Task: estimate the DFT-HSE06 result for V2CoRu in P4/mmm (remark: doubtful: the cells may be in different spin or electronic states, so their differences needn't come from the stated change).
Answer: ΔE_mix vs. Pm-3m VRu and Pm-3m VCo -53.85 meV/atom

Q: What does RPA@PBEsol give for V4CoRu3 in Im-3m (remark: doubtful: it includes the strain energy of another functional's geometry)?
A: The ΔE_mix vs. Pm-3m VRu and Pm-3m VCo is 2.197 meV/atom.